Computed values

According to DFT (r2SCAN), SrLaMnNbO6 [Pc] has a formation energy of -3.10 eV atom⁻¹.

According to DFT (r2SCAN), YInSe3 [R3m] has a formation energy of -1.42 eV atom⁻¹.

According to HSE06+D3, Ca3CdO4 (calcium cadmium oxide) [Cmmm] has a formation energy of -2.69 eV atom⁻¹.

At the DFT (r2SCAN) level, ordered Sc3In0.875Al0.125S6 [R3] shows a formation energy of -1.81 eV atom⁻¹.

According to DFT (r2SCAN), V2WOs [Fm-3m] has a formation energy of -0.30 eV atom⁻¹.

According to DFT (r2SCAN), Hf2ZrN4 (hafnium zirconium nitride) [Pnma] has a formation energy of -1.82 eV atom⁻¹.

At the hybrid DFT (HSE06) level, TiTaN3 [Pnma] shows a formation energy of -1.15 eV atom⁻¹.

At the r2SCAN+rVV10 level, the La-Cu-Ga compound LaCu2Ga2 [I4/mmm] shows a formation energy of -0.48 eV atom⁻¹.

At the DFT-PBEsol level, Sc3AsTe2 [C2/m] shows a formation energy of -1.31 eV atom⁻¹.

At the r2SCAN+rVV10 level, ScTaN2 (scandium tantalum nitride) [P6_3/mmc] shows a formation energy of -1.95 eV atom⁻¹.

According to r2SCAN+U, Ca3Mo2O7 (calcium molybdenum oxide) [Cc] has a formation energy of -2.74 eV atom⁻¹.

According to DFT (r2SCAN), the Ta-Ni-Ir compound TaNi3Ir4 [I4/mmm] has a formation energy of -0.24 eV atom⁻¹.

According to r2SCAN+rVV10, PrAsO3 [P2_1/m] has a formation energy of -2.65 eV atom⁻¹.

At the r2SCAN+rVV10 level, orthorhombic MgSiN2 [Pna21] shows a formation energy of -1.42 eV atom⁻¹.

According to r2SCAN+D4, HoSbTe3 [R3m] has a formation energy of -0.87 eV atom⁻¹.

According to r2SCAN+rVV10, ZrAuGe2 [P4/mmm] has a formation energy of -0.38 eV atom⁻¹.

According to DFT (r2SCAN), the Zr-V-Fe-Co compound Zr2V2FeCo [Amm2] has a formation energy of -0.11 eV atom⁻¹.

At the DFT (r2SCAN) level, NiAs-type palladium antimonide shows a formation energy of -0.43 eV atom⁻¹.

According to r2SCAN+rVV10, Pr2UN3 (praseodymium uranium nitride) [C2/m] has a formation energy of -1.65 eV atom⁻¹.

According to r2SCAN+rVV10, Hg7Cd8IrSe8S8 [P1] has a formation energy of -0.42 eV atom⁻¹.

According to DFT (r2SCAN), the Ca-Ag-Hg compound Ca6Ag2Hg [Immm] has a formation energy of -0.28 eV atom⁻¹.

According to DFT (r2SCAN), W3P [I-42m] has a formation energy of -0.11 eV atom⁻¹.

At the DFT (r2SCAN) level, HfZr4N (hafnium zirconium nitride) [P6_3/mmc] shows a formation energy of -0.64 eV atom⁻¹.

According to DFT-PBEsol, Hg8Cd7PdO16 [C2/m] has a formation energy of -0.67 eV atom⁻¹.